First-principles data

When the (110) surface plane of full-Heusler LiIrGa2 (8.5 Å thin film) is calculated with DFT (LDA), the work function Φ is 4.53 eV.
When the (110) surface of rock-salt TaC (space group Fm-3m) (4.7 Å film) is calculated with DFT-r2SCAN, the work function Φ is 4.14 eV. Experimentally, TaC (Fm-3m) has a work function of 3.8 eV.
We ran DFT-HSE06 on Sb(Te) in a sheet of MoTe2 (with 12.5% antimony) (remark: doubtful) and found that its work function Φ is 4.91 eV.
When the (100) surface plane of monoclinic Pd2PtCo3O6 (space group No. 12) (4.9 Å thin film) is calculated with DFT-PBEsol, the work function Φ is 4.91 eV.